Relaxed structures from a DFT study of the etch step *Ti + *OH + HI(g) → *Ti-I + H2O(g) (HI turning OH into H2O) on hydroxylated anatase TiO2(001), with 4.7 terminal OH per nm²

They can include metastable forms and reference structures, such as a clean host or a free molecule. Learned potentials proposed many of the starting structures, and made any amorphous part.

A slab (H13IO78Ti36), relaxed in r2SCAN+rVV10 with the first 63 atoms held:
128
Lattice="11.3252 0 0 0 11.3252 0 0 0 27.5" pbc="T T F"
H 8.209 0.358 6
H 1.219 0.565 6.51
H 5.074 3.08 6.616
O 7.602 0.597 6.709
H 11.316 2.146 6.725
O 0.296 0.587 6.818
O 3.492 0.589 6.821
H 3.692 1.567 6.768
H 7.426 2.144 6.76
O 11.254 3.138 6.788
O 4.137 3.077 6.883
O 7.269 3.125 6.881
O 0.017 5.879 7.621
O 3.733 5.895 7.627
O 7.56 5.909 7.598
O 11.28 9.149 7.622
O 3.805 9.166 7.598
O 7.571 9.197 7.658
Ti 11.31 4.165 8.206
Ti 3.755 10.856 8.22
Ti 7.536 10.867 8.233
Ti 3.772 4.221 8.28
Ti 7.527 4.213 8.252
Ti 11.322 10.812 8.269
Ti -0.001 7.499 8.414
Ti 3.772 7.538 8.405
Ti 7.549 7.511 8.417
O 5.666 11.151 8.643
O 1.909 3.917 8.657
O 9.411 4.004 8.693
O 9.453 11.131 8.65
O 5.644 4.198 8.778
O 5.663 7.532 8.775
O 9.434 7.519 8.785
O 1.884 7.566 8.78
O 1.871 10.9 8.752
O 3.765 3.738 10.233
O 7.541 3.722 10.218
O 11.323 3.737 10.187
O 7.551 11.246 10.197
O 11.315 11.25 10.237
O 3.781 11.277 10.204
O 3.774 7.502 10.328
O 7.546 7.479 10.333
O 11.324 7.494 10.337
Ti 1.874 3.714 10.639
Ti 9.431 3.734 10.633
Ti 5.655 11.305 10.639
Ti 9.438 11.298 10.65
Ti 5.659 3.75 10.664
Ti 1.887 7.501 10.727
Ti 5.658 7.518 10.728
Ti 9.437 7.509 10.728
Ti 1.89 11.271 10.658
O 1.876 1.839 11.058
O 5.665 1.846 11.059
O 9.434 1.844 11.06
O 1.883 5.615 11.093
O 5.657 5.631 11.125
O 9.435 5.617 11.103
O 1.894 9.389 11.119
O 5.66 9.404 11.093
O 9.427 9.398 11.096
O 1.889 11.291 12.646
O 5.654 11.285 12.603
O 9.431 11.299 12.639
O 1.872 3.723 12.671
O 5.655 3.73 12.693
O 9.442 3.732 12.682
O 1.896 7.5 12.697
O 5.651 7.517 12.698
O 9.423 7.52 12.671
Ti 1.886 9.405 13.04
Ti 5.658 9.41 13.032
Ti 9.429 9.421 13.029
Ti 1.883 1.839 13.111
Ti 5.652 1.829 13.079
Ti 9.438 1.867 13.104
Ti 1.886 5.582 13.109
Ti 5.66 5.59 13.128
Ti 9.424 5.611 13.097
O 3.773 9.443 13.435
O 7.543 9.427 13.43
O 11.32 9.43 13.422
O 7.55 1.835 13.508
O 3.773 1.858 13.522
O 0.003 5.647 13.519
O 11.316 1.834 13.554
O 3.764 5.631 13.573
O 7.538 5.619 13.554
O 5.669 1.391 14.963
O 1.903 1.589 15.048
O 9.448 5.98 15.005
O 1.883 9.404 14.986
O 5.656 9.398 14.987
O 9.434 9.368 14.976
O 9.405 1.682 15.083
O 1.856 5.746 15.119
O 5.66 5.771 15.117
Ti 11.319 9.425 15.341
Ti 3.77 9.406 15.353
Ti 7.546 9.386 15.353
Ti 0.004 1.432 15.537
Ti 3.787 1.38 15.496
Ti 7.542 1.374 15.465
Ti 3.779 6.036 15.542
Ti 7.561 6.057 15.537
Ti 11.318 6.096 15.474
O 3.746 7.713 16.098
O 0.036 7.755 16.105
O 7.525 7.751 16.147
O 7.587 11.032 16.13
O 11.298 11.048 16.131
O 3.755 11.013 16.162
O 7.171 2.532 16.848
O 0.055 2.473 16.946
O 4.039 2.478 16.854
O 7.848 5.012 16.949
H 3.883 3.458 17.007
H 11.3 3.456 17.042
H 7.632 4.037 16.994
O 10.961 5.041 16.987
H 6.234 2.533 17.116
O 3.758 5 17.058
H 10.009 5.031 17.206
H 3.303 5.333 17.856
H 0.572 5.716 18.421
I 1.625 6.348 19.52

A slab (H13IO78Ti36), relaxed in r2SCAN+rVV10 with the first 63 atoms held:
128
Lattice="11.3252 0 0 0 11.3252 0 0 0 27.5" pbc="T T F"
H 8.209 0.358 6
H 1.219 0.565 6.51
H 5.074 3.08 6.616
O 7.602 0.597 6.709
H 11.316 2.146 6.725
O 0.296 0.587 6.818
O 3.492 0.589 6.821
H 3.692 1.567 6.768
H 7.426 2.144 6.76
O 11.254 3.138 6.788
O 4.137 3.077 6.883
O 7.269 3.125 6.881
O 0.017 5.879 7.621
O 3.733 5.895 7.627
O 7.56 5.909 7.598
O 11.28 9.149 7.622
O 3.805 9.166 7.598
O 7.571 9.197 7.658
Ti 11.31 4.165 8.206
Ti 3.755 10.856 8.22
Ti 7.536 10.867 8.233
Ti 3.772 4.221 8.28
Ti 7.527 4.213 8.252
Ti 11.322 10.812 8.269
Ti -0.001 7.499 8.414
Ti 3.772 7.538 8.405
Ti 7.549 7.511 8.417
O 5.666 11.151 8.643
O 1.909 3.917 8.657
O 9.411 4.004 8.693
O 9.453 11.131 8.65
O 5.644 4.198 8.778
O 5.663 7.532 8.775
O 9.434 7.519 8.785
O 1.884 7.566 8.78
O 1.871 10.9 8.752
O 3.765 3.738 10.233
O 7.541 3.722 10.218
O 11.323 3.737 10.187
O 7.551 11.246 10.197
O 11.315 11.25 10.237
O 3.781 11.277 10.204
O 3.774 7.502 10.328
O 7.546 7.479 10.333
O 11.324 7.494 10.337
Ti 1.874 3.714 10.639
Ti 9.431 3.734 10.633
Ti 5.655 11.305 10.639
Ti 9.438 11.298 10.65
Ti 5.659 3.75 10.664
Ti 1.887 7.501 10.727
Ti 5.658 7.518 10.728
Ti 9.437 7.509 10.728
Ti 1.89 11.271 10.658
O 1.876 1.839 11.058
O 5.665 1.846 11.059
O 9.434 1.844 11.06
O 1.883 5.615 11.093
O 5.657 5.631 11.125
O 9.435 5.617 11.103
O 1.894 9.389 11.119
O 5.66 9.404 11.093
O 9.427 9.398 11.096
O 5.655 11.296 12.625
O 9.429 11.288 12.625
O 1.883 3.721 12.672
O 5.662 3.725 12.692
O 9.43 3.723 12.682
O 1.884 7.51 12.675
O 5.655 7.518 12.695
O 9.439 7.506 12.689
O 1.887 11.293 12.653
Ti 1.883 9.412 13.038
Ti 5.654 9.416 13.028
Ti 9.432 9.409 13.027
Ti 5.659 1.846 13.101
Ti 1.888 1.858 13.101
Ti 9.428 1.852 13.084
Ti 1.884 5.609 13.1
Ti 5.662 5.598 13.122
Ti 9.442 5.594 13.129
O 3.769 9.418 13.428
O 7.545 9.392 13.418
O 11.319 9.395 13.427
O 7.547 1.81 13.511
O 11.319 1.806 13.519
O 0.003 5.598 13.547
O 3.778 5.62 13.528
O 3.767 1.824 13.55
O 7.544 5.621 13.573
O 9.424 1.601 15.036
O 1.904 6.005 15.007
O 1.881 9.426 14.99
O 9.428 9.44 14.977
O 5.659 9.454 14.974
O 5.685 1.61 15.051
O 1.858 1.709 15.087
O 5.63 5.815 15.104
O 9.454 5.845 15.076
Ti 3.769 9.446 15.347
Ti 7.543 9.387 15.336
Ti 11.317 9.41 15.345
Ti 0.003 1.42 15.487
Ti 3.779 1.446 15.535
Ti 7.555 1.376 15.492
Ti 7.556 6.05 15.543
Ti 0.015 6.089 15.524
Ti 3.775 6.119 15.489
O 3.801 7.793 16.117
O 7.532 7.767 16.124
O 11.305 7.792 16.142
O 7.536 11.049 16.13
O 3.758 11.073 16.148
O 11.316 11.079 16.111
O 3.849 2.494 16.939
O 11.097 2.533 16.948
O 0.252 5.053 16.94
O 7.665 2.437 17.005
H 3.763 3.485 17.005
H 7.653 4.031 17.021
H 0.11 4.065 17.003
O 3.494 5.042 16.972
O 7.571 5.021 16.966
H 2.578 5.087 17.298
H 10.223 2.485 17.36
H 7.081 2.263 17.762
H 5.342 4.504 18.715
I 5.78 3.491 19.898

A slab (H11IO77Ti36), relaxed in r2SCAN+rVV10 with the first 63 atoms held:
125
Lattice="11.3252 0 0 0 11.3252 0 0 0 27.5" pbc="T T F"
H 8.209 0.358 6
H 1.219 0.565 6.51
H 5.074 3.08 6.616
O 7.602 0.597 6.709
H 11.316 2.146 6.725
O 0.296 0.587 6.818
O 3.492 0.589 6.821
H 3.692 1.567 6.768
H 7.426 2.144 6.76
O 11.254 3.138 6.788
O 4.137 3.077 6.883
O 7.269 3.125 6.881
O 0.017 5.879 7.621
O 3.733 5.895 7.627
O 7.56 5.909 7.598
O 11.28 9.149 7.622
O 3.805 9.166 7.598
O 7.571 9.197 7.658
Ti 11.31 4.165 8.206
Ti 3.755 10.856 8.22
Ti 7.536 10.867 8.233
Ti 3.772 4.221 8.28
Ti 7.527 4.213 8.252
Ti 11.322 10.812 8.269
Ti -0.001 7.499 8.414
Ti 3.772 7.538 8.405
Ti 7.549 7.511 8.417
O 5.666 11.151 8.643
O 1.909 3.917 8.657
O 9.411 4.004 8.693
O 9.453 11.131 8.65
O 5.644 4.198 8.778
O 5.663 7.532 8.775
O 9.434 7.519 8.785
O 1.884 7.566 8.78
O 1.871 10.9 8.752
O 3.765 3.738 10.233
O 7.541 3.722 10.218
O 11.323 3.737 10.187
O 7.551 11.246 10.197
O 11.315 11.25 10.237
O 3.781 11.277 10.204
O 3.774 7.502 10.328
O 7.546 7.479 10.333
O 11.324 7.494 10.337
Ti 1.874 3.714 10.639
Ti 9.431 3.734 10.633
Ti 5.655 11.305 10.639
Ti 9.438 11.298 10.65
Ti 5.659 3.75 10.664
Ti 1.887 7.501 10.727
Ti 5.658 7.518 10.728
Ti 9.437 7.509 10.728
Ti 1.89 11.271 10.658
O 1.876 1.839 11.058
O 5.665 1.846 11.059
O 9.434 1.844 11.06
O 1.883 5.615 11.093
O 5.657 5.631 11.125
O 9.435 5.617 11.103
O 1.894 9.389 11.119
O 5.66 9.404 11.093
O 9.427 9.398 11.096
O 1.834 11.291 12.637
O 5.702 11.302 12.614
O 9.427 11.282 12.613
O 1.877 3.726 12.669
O 5.655 3.732 12.69
O 9.437 3.734 12.682
O 1.906 7.504 12.704
O 5.633 7.529 12.701
O 9.434 7.506 12.69
Ti 1.87 9.406 13.038
Ti 5.663 9.421 13.028
Ti 9.429 9.404 13.029
Ti 1.84 1.847 13.076
Ti 5.695 1.847 13.088
Ti 9.429 1.845 13.069
Ti 1.894 5.591 13.136
Ti 5.648 5.601 13.128
Ti 9.443 5.592 13.131
O 7.544 9.424 13.429
O 11.314 9.395 13.429
O 3.768 9.534 13.414
O 3.76 1.811 13.49
O 11.305 1.847 13.491
O 7.557 1.868 13.513
O 0.008 5.638 13.582
O 3.775 5.635 13.556
O 7.541 5.656 13.55
O 9.442 1.441 14.974
O 1.829 1.609 15.034
O 5.682 1.568 15.015
O 1.88 9.45 14.986
O 9.428 9.386 14.983
O 5.652 9.469 14.979
O 1.926 5.737 15.121
O 5.647 5.767 15.109
O 9.418 5.779 15.105
Ti 3.767 9.538 15.309
Ti 3.768 1.549 15.394
Ti 7.543 9.413 15.35
Ti 11.314 9.373 15.352
Ti 7.563 1.386 15.498
Ti 11.303 1.354 15.473
Ti 7.555 6.055 15.522
Ti 0.015 6.021 15.577
Ti 3.781 6.052 15.556
O 3.764 7.762 15.878
O 0.022 7.74 16.13
O 7.5 7.739 16.096
O 11.311 11.02 16.14
O 3.754 11.182 16.097
O 7.553 11.024 16.165
O 3.761 3.114 16.279
O 7.747 2.471 16.872
O 11.032 2.467 16.908
H 7.64 3.466 16.979
O 0.031 5.033 17.023
O 7.449 4.999 17.029
H 0.018 4.042 17.079
H 3.836 3.43 17.197
H 10.126 2.434 17.259
H 6.659 5.151 17.581
I 4.057 5.608 18.25
